Calculated properties

crystal	system	theory	remark	result
gallium(III) phosphide (GaP)	N–H complex (N_{P}–H_{i}), lowest-energy structure taken separately for each charge	hybrid DFT (HSE06)	not checked against measurements	algebraically smallest eigenvalue of Pij, the elastic dipole tensor, in the -1 charge state with EF at the valence-band edge (positive if the crystal expands) -11.6 eV; elastic dipole tensor, middle principal component, q = -1, EF at VBM, positive if the defect expands the lattice -10.3 eV; most positive principal value of the elastic dipole tensor for charge state -1, Fermi level pinned at the VBM (positive for an expansive defect) -9.8 eV
MoOCl2 on a tetragonal MoSi2(110) surface terminated by both Mo and Si atoms	-	optB88-vdW//rev-vdW-DF2	the same calculation in rev-vdW-DF2 missed its lab check on binding energies	Gibbs free energy change on adsorption (harmonic) at 200 °C and 10 Pa -3.00 eV; Gibbs free energy change on adsorption (harmonic) at 300 °C and 10 Pa -2.69 eV; Gibbs free energy change on adsorption (harmonic) at 400 °C and 10 Pa -2.38 eV
N2/Cu(111) adsorption system	-	r2SCAN+rVV10//rev-vdW-DF2	the same calculation in rev-vdW-DF2 missed its lab check	E_ads (negative if bound) -0.10 eV; E_f (vs. NH3(g), H2(g)) 1.89 eV
methyl-terminated OSG (SiCOH) with Me/Si ≈ 0.67 (Si27C18O45H54 cell)	reaction Si-O + HCl → Si-Cl + H-O of one molecule with one Si-O bond, one typical bond, r = 1.62 Å, θ(Si–O–Si) = 139°, nearest neighbors of attacked Si: 4 O, of leaving O: 2 Si	PBE0-D3(BJ) on r2SCAN+rVV10 geometries	the glass is a bond-switching model	calculated band gap Eg at Γ of the pristine host (no molecule present) 7.97 eV; calculated Eg(Γ) of the cell in the reactant complex 8.00 eV; calculated zone-centre energy gap of the cell at the reaction's saddle point 7.23 eV; calculated Γ–Γ gap of the periodic cell in the product configuration 7.94 eV
bare silicon (001) wafer surface, 2×1 reconstructed	reaction SiH3CH3(g) → SiH2CH3* + H* (dissociative adsorption) at neighbouring atoms of two dimers in one row (bare Ge and bare Ge), 2.36 nm² slab cell	r2SCAN+rVV10	-	zero-point correction to Ea from the adsorbed state -0.06 eV; ZPE contribution to the saddle-point energy relative to the separated reactants -0.04 eV; ZPE correction to the adsorption energy of the unreacted adsorbed state 0.02 eV
tetragonal rutile stannic oxide	K atom occupying a Sn lattice site (K_{Sn}), under the most favourable growth conditions for the dopant, Δμ_K = -2.36 eV and Δμ_Sn = -3.41 eV relative to the elemental phases	r2SCAN with HSE06 band edges	an unsure finite-size correction; not checked against measurements	E_form at the VBM (q = -3) 13.54 eV
wurtzite Zn0.67Mg0.33O with Al on 8.33% of the cation sites and compensating vacancies on 4.17% of the cation sites	stress-free, one quasi-random Zn26Mg16Al4O48 cell	DFT-PBEsol	the same calculation in r2SCAN+rVV10 missed its lab check	high-frequency relative permittivity ε∞ perpendicular to c 3.85; ε∞ (E ∥ c) 3.94
amorphous In-Ga-Zn oxide (In:Ga:Zn = 4:2:3)	O atom (bonded to 2 In and 2 Zn; 2.73 Å from the defect) at interstitial H (charge -1; as H on metal; nearest metals Zn at 1.6 Å, In at 1.9 Å, In at 2.4 Å, In at 3.1 Å and In at 3.2 Å)	DFT (r2SCAN)	such values missed their lab check; a learned potential made the glass; usually not the lowest form at this charge; includes a lasting rearrangement of the glass	oxygen-17 quadrupolar coupling C_Q 2.91 MHz; ηQ 0.84